{"compound": "amorphous SiO2 with 4.1 F per nm²", "system": "ligand transfer F* + BCl3 → Cl* + BFCl2, which hands Cl to a top Si atom (originally bonded to 3 O and 1 F), 1.45 nm² cell", "method": "transition-state theory on ωB97M-V//r²SCAN+rVV10", "remark": "r2SCAN+rVV10 missed its lab check on barriers; one patch of a glass that a learned potential made", "log10 of the gas-surface reaction rate per open site in s⁻¹ at 1 Torr and 150 °C, gas phase as the initial state": -13.1, "log10 of the gas-surface reaction rate per open site in s⁻¹ at 1 Torr and 250 °C, gas phase as the initial state": -10.4, "log10 of the gas-surface reaction rate per open site in s⁻¹ at 1 Torr and 350 °C, gas phase as the initial state": -8.6, "log10 k (k in s⁻¹) at 150 °C, starting from the adsorbed state": -7.6, "log10 k (k in s⁻¹) at 250 °C, starting from the adsorbed state": -4.0, "log10 k (k in s⁻¹) at 350 °C, starting from the adsorbed state": -1.5}
{"compound": "Si(001)-(2×1):H surface, apart from the reacting sites", "system": "reaction C2H4(g) → C2H4* (addition to dangling bonds; one C atom bonds to each site) at the two atoms of one dimer (bare Si and bare Si), periodic surface cell, 2.36 nm²", "method": "transition-state theory on RPBE//r²SCAN+rVV10", "remark": "r2SCAN+rVV10 missed its lab check on barriers", "common logarithm of the barrier-crossing frequency per free site, in s⁻¹, from the gas at 1 Torr and 400 °C": 1.5, "common logarithm of the barrier-crossing frequency per free site, in s⁻¹, from the gas at 1 Torr and 600 °C": 1.7, "common logarithm of the barrier-crossing frequency per free site, in s⁻¹, from the gas at 1 Torr and 800 °C": 1.8, "common logarithm of the barrier-crossing frequency per free site, in s⁻¹, from the gas at 1 Torr and 1000 °C": 1.9}
{"compound": "otherwise H-covered 4H-SiC(000-1) with bilayer steps", "system": "reaction SiCl4(g) → SiCl3* + Cl* (dissociative adsorption; SiCl3 goes to the C atom and Cl to the Si atom) at an atom of a step's edge and a top atom bonded to it (bare Si and bare C), 2.62 nm² cell", "method": "transition-state theory on rev-vdW-DF2//r²SCAN+rVV10", "remark": "r2SCAN+rVV10 missed its lab check on barriers", "common logarithm of the barrier-crossing frequency per free site, in s⁻¹, from the gas at 1 Torr and 1100 °C": 2.3, "common logarithm of the barrier-crossing frequency per free site, in s⁻¹, from the gas at 1 Torr and 1350 °C": 2.3, "common logarithm of the barrier-crossing frequency per free site, in s⁻¹, from the gas at 1 Torr and 1600 °C": 2.3, "log10 k (s⁻¹) for barrier crossing from the adsorbed state, 1100 °C": 11.5}
{"compound": "fluorinated β-Ga2O3(010), with 11.6 F per nm²", "system": "ligand transfer F* + TiCl4 → Cl* + TiFCl3, which hands Cl to a top Ga atom (originally bonded to 3 F and 2 O; already with 1 Cl in place of as many F), 1.37 nm² cell", "method": "transition-state theory on rev-vdW-DF2//r²SCAN+rVV10", "remark": "r2SCAN+rVV10 missed its lab check on barriers; a higher saddle may lie on the way; a lower path may exist; the surface is metastable, as it has a lower form", "log10 of the gas-surface reaction rate per open site in s⁻¹ at 1 Torr and 150 °C, gas phase as the initial state": 1.6, "log10 of the gas-surface reaction rate per open site in s⁻¹ at 1 Torr and 250 °C, gas phase as the initial state": 1.2, "log10 of the gas-surface reaction rate per open site in s⁻¹ at 1 Torr and 350 °C, gas phase as the initial state": 1.0, "log10 k (k in s⁻¹) at 150 °C, starting from the adsorbed state": 3.2, "log10 k (k in s⁻¹) at 250 °C, starting from the adsorbed state": 4.8, "log10 k (k in s⁻¹) at 350 °C, starting from the adsorbed state": 5.9}
{"compound": "β-Si3N4(0001) surface with 6.0 NH2/nm² and 6.0 NH/nm²", "system": "reaction N-H* + SiH3(NSi2H6) → N-SiH3* + disilazane (first ligand exchange), periodic surface cell, 1.50 nm²", "method": "transition-state theory on ωB97M-V//r²SCAN+rVV10", "remark": "r2SCAN+rVV10 missed its lab check on barriers; a higher saddle may lie on the way; a lower path may exist", "common logarithm of the barrier-crossing frequency per free site, in s⁻¹, from the gas at 1 Torr and 100 °C": -8.5, "common logarithm of the barrier-crossing frequency per free site, in s⁻¹, from the gas at 1 Torr and 200 °C": -6.9, "common logarithm of the barrier-crossing frequency per free site, in s⁻¹, from the gas at 1 Torr and 300 °C": -5.8, "common logarithm of the barrier-crossing frequency per free site, in s⁻¹, from the gas at 1 Torr and 400 °C": -5.0, "log10 k (s⁻¹) for barrier crossing from the adsorbed state, 100 °C": -3.1, "log10 k (s⁻¹) for barrier crossing from the adsorbed state, 200 °C": -0.1}
{"compound": "Si(001)-(2×1):H surface, apart from the reacting sites", "system": "reaction Si2H6(g) → Si2H5* + H* (dissociative adsorption) at the two atoms of one dimer (bare Ge and bare Ge), periodic surface cell, 2.36 nm²", "method": "transition-state theory on rev-vdW-DF2//r²SCAN+rVV10", "remark": "r2SCAN+rVV10 missed its lab check on barriers", "common logarithm of the barrier-crossing frequency per free site, in s⁻¹, from the gas at 1 Torr and 400 °C": 0.5, "common logarithm of the barrier-crossing frequency per free site, in s⁻¹, from the gas at 1 Torr and 600 °C": 0.9, "common logarithm of the barrier-crossing frequency per free site, in s⁻¹, from the gas at 1 Torr and 800 °C": 1.1, "common logarithm of the barrier-crossing frequency per free site, in s⁻¹, from the gas at 1 Torr and 1000 °C": 1.3, "log10 k (s⁻¹) for barrier crossing from the adsorbed state, 400 °C": 8.6, "log10 k (s⁻¹) for barrier crossing from the adsorbed state, 600 °C": 9.4}
{"compound": "clean Ge(001)-(2×1) under +1.5% biaxial strain", "system": "reaction SiH2Cl2(g) → SiH2Cl* + Cl* (dissociative adsorption; the two halves go to facing atoms of two dimer rows) at whichever two nearby dimer atoms give the lowest path (bare Ge and bare Ge), periodic surface cell, 2.64 nm²", "method": "transition-state theory on rev-vdW-DF2//r²SCAN+rVV10", "remark": "r2SCAN+rVV10 missed its lab check on barriers", "common logarithm of the barrier-crossing frequency per free site, in s⁻¹, from the gas at 1 Torr and 300 °C": 3.9, "common logarithm of the barrier-crossing frequency per free site, in s⁻¹, from the gas at 1 Torr and 400 °C": 3.5, "common logarithm of the barrier-crossing frequency per free site, in s⁻¹, from the gas at 1 Torr and 500 °C": 3.2}
{"compound": "aminated m-HfO2(001) (3.8 bridging NH2/nm², 3.8 bridging OH/nm²)", "system": "etch step *Hf + *OH + HCl(g) → *Hf-Cl + H2O(g) (HCl turning OH into H2O), 1.06 nm^2 surface supercell", "method": "transition-state theory on RPBE//r²SCAN+rVV10", "remark": "not checked against measurements; the products lie above the transition state; the surface is metastable, as it has a lower form", "log10 of the gas-surface reaction rate per open site in s⁻¹ at 1 Torr and 25 °C, gas phase as the initial state": -4.2, "log10 of the gas-surface reaction rate per open site in s⁻¹ at 1 Torr and 250 °C, gas phase as the initial state": -1.3, "log10 of the gas-surface reaction rate per open site in s⁻¹ at 1 Torr and 600 °C, gas phase as the initial state": 0.3}